Calculated properties

HSE06 hybrid DFT predicts that RbPaF6 (Cmme) has a theoretical smallest direct gap of 6.38 eV. HSE06 hybrid DFT predicts that Ga2TeS2 (Cc) has a theoretical smallest direct gap of 1.38 eV and a theoretical E_gap with SO coupling of 1.31 eV.